Computed values

* non-crystalline Ga-Zn oxide of metal composition Ga:Zn = 1:5, O atom (bonded to 2 Ga and 1 Zn; 3.98 Å from the defect) at interstitial H (charge -1; as H on metal; nearest metals Zn at 1.7 Å, Zn at 1.8 Å, Zn at 2.9 Å, Zn at 3.0 Å and Ga at 3.1 Å): DFT (r2SCAN) (remark: such values missed their lab check; a learned potential made the glass; usually not the lowest form at this charge) ¹⁷O quadrupolar coupling constant C_Q 5.08 MHz, quadrupolar asymmetry parameter ηQ 0.62
* amorphous 1:3:6 indium-gallium-zinc oxide, O atom (bonded to 2 Ga and 2 Zn; 2.59 Å from the defect) at an O vacancy holding one H (charge -1; as H on metal; the missing O was bonded to 1 Ga and 3 Zn; nearest metals Zn at 1.7 Å, Ga at 1.8 Å, Zn at 2.1 Å, Zn at 2.1 Å and Ga at 3.4 Å): LAK on r²SCAN geometries (remark: such values missed their lab check; a learned potential made the glass; it may ionize in a larger cell; metals trap two of the electrons, and in HSE06 such forms are almost never as stable as charge +1) ¹⁷O quadrupolar coupling constant C_Q -2.26 MHz
* amorphous Ga-Zn oxide (Ga:Zn = 5:1), O atom (bonded to 2 Ga and 2 Zn at 1.88 to 2.08 Å), defect-free, quenched sample 8: DFT (r2SCAN) (remark: such values missed their lab check; a learned potential made the glass) ¹⁷O quadrupolar coupling constant C_Q -3.07 MHz, quadrupolar asymmetry parameter ηQ 0.72
* amorphous 3:1:1 indium-gallium-zinc oxide, O atom (bonded to 2 In and 2 Zn; 3.68 Å from the defect) at interstitial H (charge +1; as a hydroxyl; nearest metals Zn at 2.3 Å, In at 2.6 Å, In at 2.6 Å, In at 2.6 Å and In at 3.0 Å): DFT (r2SCAN) (remark: such values missed their lab check; a learned potential made the glass; the structure isn't a minimum in HSE06; includes a lasting rearrangement of the glass) ¹⁷O quadrupolar coupling constant C_Q 2.30 MHz, quadrupolar asymmetry parameter ηQ 0.78
* non-crystalline In-Ga oxide of metal composition In:Ga = 3:1, O atom (bonded to 3 In and 1 Ga at 1.89 to 2.36 Å), defect-free, melt-quenched sample 8: HSE06 on r²SCAN geometries (remark: such values missed their lab check; a learned potential made the glass) ¹⁷O quadrupolar coupling constant C_Q -2.16 MHz
* non-crystalline In-Ga oxide of metal composition In:Ga = 1:5, O atom (bonded to 1 In and 2 Ga; 2.74 Å from the defect) at interstitial H (charge +1; as a hydroxyl; nearest metals Ga at 2.2 Å, Ga at 2.5 Å, In at 2.6 Å, Ga at 2.8 Å and Ga at 3.0 Å): HSE06 on r²SCAN geometries (remark: such values missed their lab check; a learned potential made the glass) ¹⁷O quadrupolar coupling constant C_Q 5.56 MHz
* amorphous In-Ga-Zn oxide (In:Ga:Zn = 2:1:3), O atom (bonded to 1 In and 2 Zn; 3.11 Å from the defect) at interstitial H (charge -1; as H on metal; nearest metals Zn at 1.7 Å, Zn at 1.8 Å, Zn at 1.9 Å, Ga at 3.5 Å and In at 3.5 Å): DFT (r2SCAN) (remark: such values missed their lab check; a learned potential made the glass; usually not the lowest form at this charge; includes a lasting rearrangement of the glass) ¹⁷O quadrupolar coupling constant C_Q 4.41 MHz, quadrupolar asymmetry parameter ηQ 0.41
* non-crystalline In-Ga oxide of metal composition In:Ga = 1:1, O atom (bonded to 2 In and 1 Ga; 2.94 Å from the defect) at interstitial H (charge -1; as a hydroxyl; nearest metals Ga at 2.3 Å, Ga at 2.5 Å, In at 2.6 Å, Ga at 2.6 Å and In at 2.9 Å): HSE06 on r²SCAN geometries (remark: such values missed their lab check; a learned potential made the glass; metals trap two of the electrons, and in HSE06 such forms are almost never as stable as charge +1; includes a lasting rearrangement of the glass) ¹⁷O quadrupolar coupling constant C_Q 6.08 MHz
* amorphous Ga-Zn oxide (Ga:Zn = 1:1), O atom (neighbours Ga at 1.77 Å (which has 4 O), Zn at 1.97 Å (3 O), Zn at 2.01 Å (5 O); 2.84 Å from the defect) at interstitial H (charge -1; as H on metal; nearest metals Zn at 1.7 Å, Zn at 1.7 Å, Zn at 3.2 Å, Ga at 3.3 Å and Ga at 3.3 Å): HSE06 on r²SCAN geometries (remark: such values missed their lab check; a learned potential made the glass; usually not the lowest form at this charge; the sign means little, as η is near 1) ¹⁷O quadrupolar coupling constant C_Q -3.45 MHz, quadrupolar asymmetry parameter ηQ 0.95
* non-crystalline Ga-Zn oxide of metal composition Ga:Zn = 1:2, O atom (bonded to 1 Ga and 2 Zn; to 2 Ga and 1 Zn without the defect; 3.71 Å from the defect) at interstitial H (charge -1; as a hydroxyl; nearest metals Zn at 2.3 Å, Zn at 2.4 Å, Zn at 2.4 Å, Zn at 2.7 Å and Ga at 2.9 Å): LAK on r²SCAN geometries (remark: such values missed their lab check; a learned potential made the glass; it may ionize in a larger cell; metals trap two of the electrons, and in HSE06 such forms are almost never as stable as charge +1; includes a lasting rearrangement of the glass) ¹⁷O quadrupolar coupling constant C_Q 4.47 MHz
* non-crystalline In-Zn oxide of metal composition In:Zn = 1:1, O atom (bonded to 3 In and 1 Zn; 3.45 Å from the defect) at an O vacancy (charge +2; the missing O was bonded to 2 In and 2 Zn; nearest metals In at 2.2 Å, Zn at 2.3 Å, Zn at 2.5 Å, In at 2.7 Å and Zn at 2.9 Å): LAK on r²SCAN geometries (remark: such values missed their lab check; a learned potential made the glass; includes a lasting rearrangement of the glass) ¹⁷O quadrupolar coupling constant C_Q -0.89 MHz
* amorphous In-Ga-Zn oxide (In:Ga:Zn = 1:1:2), O atom (bonded to 1 In, 1 Ga and 1 Zn; 3.48 Å from the defect) at an O vacancy holding one H (charge -1; as H on metal; the missing O was bonded to 2 Ga and 1 Zn; nearest metals Ga at 1.5 Å, Ga at 1.7 Å, Zn at 2.1 Å, Zn at 3.2 Å and Zn at 3.4 Å): DFT (r2SCAN) (remark: such values missed their lab check; a learned potential made the glass; metals trap two of the electrons, and in HSE06 such forms are almost never as stable as charge +1) ¹⁷O quadrupolar coupling constant C_Q 4.53 MHz, quadrupolar asymmetry parameter ηQ 0.49
* non-crystalline In-Zn oxide of metal composition In:Zn = 1:2, O atom (bonded to 1 In and 3 Zn; 3.02 Å from the defect) at an O vacancy holding one H (charge -1; as H on metal; the missing O was bonded to 4 Zn; nearest metals Zn at 1.8 Å, Zn at 1.8 Å, Zn at 2.0 Å, Zn at 2.1 Å and Zn at 2.9 Å): DFT (r2SCAN) (remark: such values missed their lab check; a learned potential made the glass; it may ionize in a larger cell; metals trap two of the electrons, and in HSE06 such forms are almost never as stable as charge +1) ¹⁷O quadrupolar coupling constant C_Q 1.38 MHz, quadrupolar asymmetry parameter ηQ 0.76
* non-crystalline In-Zn oxide of metal composition In:Zn = 5:1, O atom (bonded to 4 In at 2.10 to 2.40 Å), defect-free, melt-quenched sample 3: HSE06 on r²SCAN geometries (remark: such values missed their lab check; a learned potential made the glass) ¹⁷O quadrupolar coupling constant C_Q -2.47 MHz
* amorphous 5:1:6 indium-gallium-zinc oxide, O atom (bonded to 2 In, 1 Ga and 1 Zn; 3.47 Å from the defect) at an O vacancy (charge 0; the missing O was bonded to 2 In and 1 Ga; nearest metals In at 1.6 Å, Ga at 1.7 Å, In at 2.4 Å, Zn at 3.3 Å and In at 3.6 Å): HSE06 on r²SCAN geometries (remark: such values missed their lab check; a learned potential made the glass; it may ionize in a larger cell) ¹⁷O quadrupolar coupling constant C_Q 1.98 MHz
* non-crystalline In-Ga oxide of metal composition In:Ga = 1:2, O atom (bonded to 1 In and 2 Ga; 3.44 Å from the defect) at interstitial H (charge +1; as a hydroxyl; nearest metals Ga at 2.3 Å, Ga at 2.7 Å, In at 2.7 Å, Ga at 2.8 Å and Ga at 2.9 Å): LAK on r²SCAN geometries (remark: such values missed their lab check; a learned potential made the glass; includes a lasting rearrangement of the glass) ¹⁷O quadrupolar coupling constant C_Q 4.69 MHz
* non-crystalline In-Zn oxide of metal composition In:Zn = 2:1, O atom (bonded to 4 In; 3.21 Å from the defect) at an O vacancy holding one H (charge -1; as H on metal; the missing O was bonded to 3 In; nearest metals In at 1.8 Å, In at 2.0 Å, In at 3.0 Å, In at 3.5 Å and Zn at 3.5 Å): HSE06 on r²SCAN geometries (remark: such values missed their lab check; a learned potential made the glass; it may ionize in a larger cell; metals trap two of the electrons, and in HSE06 such forms are almost never as stable as charge +1; includes a lasting rearrangement of the glass) ¹⁷O quadrupolar coupling constant C_Q 1.42 MHz
* amorphous In-Ga oxide (In:Ga = 2:1), O atom (bonded to 2 In and 2 Ga; 3.44 Å from the defect) at interstitial H (charge -1; as a hydroxyl; nearest metals Ga at 2.6 Å, In at 2.7 Å, In at 2.7 Å, In at 2.8 Å and Ga at 3.0 Å): HSE06 on r²SCAN geometries (remark: such values missed their lab check; a learned potential made the glass; it may ionize in a larger cell; metals trap two of the electrons, and in HSE06 such forms are almost never as stable as charge +1) ¹⁷O quadrupolar coupling constant C_Q 2.03 MHz
* amorphous In-Ga-Zn oxide (In:Ga:Zn = 3:2:1), O atom (bonded to 2 In and 2 Ga; 3.36 Å from the defect) at an O vacancy holding one H (charge -1; as H on metal; the missing O was bonded to 1 In, 1 Ga and 1 Zn; nearest metals In at 1.7 Å, Ga at 1.8 Å, Ga at 2.7 Å, Ga at 3.1 Å and In at 3.7 Å): HSE06 on r²SCAN geometries (remark: such values missed their lab check; a learned potential made the glass; metals trap two of the electrons, and in HSE06 such forms are almost never as stable as charge +1; includes a lasting rearrangement of the glass) ¹⁷O quadrupolar coupling constant C_Q 4.05 MHz
* amorphous 1:1:4 indium-gallium-zinc oxide, O atom (bonded to 4 Zn; 3.29 Å from the defect) at interstitial H (charge -1; as a hydroxyl; nearest metals Zn at 2.5 Å, Zn at 2.5 Å, Zn at 2.5 Å, Zn at 2.8 Å and Ga at 3.2 Å): DFT (r2SCAN) (remark: such values missed their lab check; a learned potential made the glass; it may ionize in a larger cell; metals trap two of the electrons, and in HSE06 such forms are almost never as stable as charge +1) ¹⁷O quadrupolar coupling constant C_Q -1.50 MHz, quadrupolar asymmetry parameter ηQ 0.72
* amorphous 2:3:1 indium-gallium-zinc oxide, O atom (bonded to 1 In and 2 Ga; to 2 In and 1 Ga without the defect; 1.83 Å from the defect) at interstitial H (charge -1; as a hydroxyl; nearest metals Ga at 2.4 Å, Zn at 2.6 Å, In at 2.8 Å, Ga at 3.0 Å and Ga at 3.1 Å): LAK on r²SCAN geometries (remark: such values missed their lab check; a learned potential made the glass; metals trap two of the electrons, and in HSE06 such forms are almost never as stable as charge +1; includes a lasting rearrangement of the glass) ¹⁷O quadrupolar coupling constant C_Q 3.04 MHz
* non-crystalline In-Zn oxide of metal composition In:Zn = 1:3, O atom (bonded to 1 In and 3 Zn; 2.94 Å from the defect) at an O vacancy holding two H (charge +2; as one H on metal and a hydroxyl; the missing O was bonded to 4 Zn; nearest metals Zn at 1.9 Å, Zn at 1.9 Å, Zn at 2.1 Å, Zn at 3.2 Å and Zn at 3.4 Å): HSE06 on r²SCAN geometries (remark: such values missed their lab check; a learned potential made the glass) ¹⁷O quadrupolar coupling constant C_Q 3.19 MHz
* amorphous In-Ga-Zn oxide (In:Ga:Zn = 3:1:2), O atom (neighbours Ga at 1.88 Å (which has 4 O), In at 2.08 Å (5 O), Zn at 2.16 Å (4 O), In at 2.28 Å (6 O); 2.06 Å from the defect) at an O vacancy (charge +2; the missing O was bonded to 1 In, 1 Ga and 1 Zn; nearest metals Zn at 1.8 Å, Ga at 2.0 Å, In at 2.6 Å, In at 3.3 Å and In at 3.4 Å): HSE06 on r²SCAN geometries (remark: such values missed their lab check; a learned potential made the glass; the structure isn't a minimum in HSE06) ¹⁷O quadrupolar coupling constant C_Q 3.58 MHz, quadrupolar asymmetry parameter ηQ 0.76
* amorphous In-Ga-Zn oxide (In:Ga:Zn = 4:1:1), O atom (bonded to 4 In; 2.82 Å from the defect) at interstitial H (charge -1; as a hydroxyl; nearest metals Zn at 2.5 Å, In at 2.5 Å, In at 2.7 Å, In at 2.8 Å and In at 3.0 Å): DFT (r2SCAN) (remark: such values missed their lab check; a learned potential made the glass; metals trap two of the electrons, and in HSE06 such forms are almost never as stable as charge +1; includes a lasting rearrangement of the glass) ¹⁷O quadrupolar coupling constant C_Q 4.40 MHz, quadrupolar asymmetry parameter ηQ 0.83